Simulation summary

Calculations on a wurtzite zinc selenide(10-10) slab (13.8 Å slab) with GLLB-SC yield a calculated minimum direct energy gap of 2.899 eV. When bulk ZnSe (wurtzite, P63mc) is measured, the band gap is 2.8 eV (300 K, direct). With DFT (PBEsol), we obtain for a (010) film of TiIrSi2 (about 9 Å thick (on the ordered crystal's own axes), with Al for the outermost Si) an E_vac − E_F of 4.35 eV. Calculations on the (110) surface of PbTe in Fm-3m (9.0 Å film) with HSE06 hybrid DFT yield a calculated minimum direct energy gap of 1.377 eV. In experiments on bulk PbTe (rocksalt, Fm-3m), the smallest direct gap is 0.32 eV (300 K). With rev-vdW-DF2, we obtain for a two-dimensional structure of WVS4 in Pmmn (1 monolayer) an E_vac − E_F of 6.03 eV.